Simulation summary

At the PBEsol level, tetragonal Fe3VTa4 [I4/mmm] shows a density of 13.87 g/cm³, an average distance from each atom to its closest neighbor of 2.629 Å, a cell length a of 4.301 Å, a c lattice constant of 24.39 Å and an average nearest-neighbor distance at the 8-coordinate V site of 2.644 Å.